Q: What does GGA-PBE give for ZrHfS2Se2 (space group #5) (remark: doubtful: it includes the strain energy of another functional's geometry)?
A: The formation energy is -1.14 eV/atom.

Task: estimate the rev-vdW-DF2 result for a 2D sheet of GeSb2Se4 (remark: doubtful).
Answer: ionization potential 5.81 eV

Task: estimate the GGA-PBE result for CuPt-ordered Ga2AsSb(11-20) (8.5 Å film).
Answer: mean distance to the nearest neighbour 2.527 Å, distance between the film's outermost nuclei 7.262 Å and shortest distance between two atoms 2.466 Å

Q: What does r²SCAN give for Sc5InO9 (space group Cm) (remark: doubtful: it includes the strain energy of another functional's geometry)?
A: The energy of mixing from In2O3 and Sc2O3 in the C2/m structure is 14.83 meV/atom.

Task: estimate the GGA-PBEsol result for Ni4CdZnO8 (space group #216).
Answer: density of states within about 0.4 eV of the Fermi level 0.548 states/eV per atom, spin polarisation near the Fermi level 71.52 % and largest spin moment on one atom 0.724 μB

Q: What does GGA-PBE give for AuCu3-type Pd3La(111) (7.2 Å film)?
A: The work function is 3.56 eV.

Task: estimate the MACE-MPA-0 (machine-learned potential) result for InAlGa2O6 (space group Cm).
Answer: volume 11.4 Å³/atom

Q: What does r2SCAN+D3(BJ)-ATM give for SnCs2I6 (space group #225) (remark: doubtful: it includes the strain energy of another functional's geometry)?
A: The formation energy is -1.32 eV/atom.

Task: estimate the GGA-PBEsol result for substitutional gold on the mercury site in HgPt3 (space group #221) (1 in 8).
Answer: density of states within about 0.4 eV of the Fermi level 0.880 states/eV per atom

Task: estimate the r²SCAN result for the neutral tin vacancy in SnTe2 (space group #141) (24-atom cell).
Answer: mean outward shift of the defect site's first shell of neighbours -0.389 Å and largest shift of a host atom 1.387 Å

As measured, CuBiSeO (P4/nmm) has a band gap of 0.8 eV (ZrSiCuAs type, indirect).
Task: estimate the GGA-PBEsol result for CuBiSeO (space group #129) (remark: doubtful: the gap is so narrow that the bands may be crossed or inverted).
Answer: calculated band gap 0.11 eV

In experiments on Ta (bcc, Im-3m), the vacancy formation energy is 3.1 eV (quenched resistivity).
Q: What does EAM (force field) give for a neutral lattice vacancy in body-centered cubic Ta (32-atom cell, from the pure elements)?
A: The formation energy is 2.80 eV.

Task: estimate the GGA-PBEsol result for Zn2HgCdS4 (space group #8).
Answer: volume 22.0 Å³/atom

Task: estimate the GGA-PBEsol result for substitutional bromine on the sulfur site in In2MgS4 (space group #141) (1 in 16).
Answer: lattice constant a 7.665 Å, lattice constant c 10.75 Å, mean distance from the doped site to its 4 nearest neighbours 2.880 Å and change in volume per atom 1.709 %

Task: estimate the HSEsol result for GeSi2(11-20) (space group #156) (5.8 Å film, hydrogen-capped).
Answer: calculated band gap 2.12 eV

Q: What does PET-OMAD-S+D3(BJ) (machine-learned potential) give for W5S6Se4 (space group #8)?
A: The formation energy is -0.84 eV/atom.

Task: estimate the GGA-PBEsol result for Mg4ZnO5 (space group C2/m).
Answer: shortest distance between two atoms 2.094 Å

As measured, Pt (Fm-3m) has a plasma energy of 5.1 eV.
Q: What does SCAN give for fcc Pt?
A: The density of states within about 0.4 eV of the Fermi level is 1.383 states/eV per atom, the Drude plasma energy (mean over directions) is 9.319 eV and the resistivity times mean free path, ρλ (mean over directions) is 3.456 10⁻¹⁶ Ω m².

Task: estimate the LDA result for chalcopyrite GaAgS2(110) (space group #122) (7.9 Å film).
Answer: ionization potential 6.13 eV

Q: What does WC give for Sn3SiGe4 (space group #215) (remark: doubtful: it includes the strain energy of another functional's geometry)?
A: The energy of mixing from SiGe and SnGe in the F-43m structure is 32.91 meV/atom.

Task: estimate the GGA-PBEsol result for FeZrHf2Sc3Te2 (space group #38) (remark: doubtful).
Answer: largest spin moment on one atom 0.104 μB

As measured, LiF (Fm-3m) has an ionisation energy of 12.3 eV (approximate; called work function, vacuum level to valence band top).
Q: What does GGA-PBEsol give for the (001) surface of LiF (space group Fm-3m) (10.0 Å film)?
A: The ionization potential is 7.67 eV.

Task: estimate the GGA-PBE result for In3AsP2 (space group #99).
Answer: density of states at the Fermi level 0.370 states/eV per atom

Task: estimate the SevenNet-0 (machine-learned potential) result for Al4BAs5 (space group #44).
Answer: shear modulus (Hill average) 33.34 GPa, Young's modulus (Hill average) 86.49 GPa, highest zone-centre vibration of the computed cell 565.8 cm⁻¹, Poisson's ratio (Hill average) 0.297, Vickers hardness (empirical estimate) 5.034 GPa and longitudinal speed of sound in a polycrystal 5.495 km/s